a-Co–Ni–Fe–B (31 at.% Co, 26 at.% Ni, 23 at.% Fe and 20 at.% B)
functional: r²SCAN
remark: a learned potential made the glass
harmonic heat capacity (500 K): 0.486 J/(g K)
harmonic heat capacity (600 K): 0.494 J/(g K)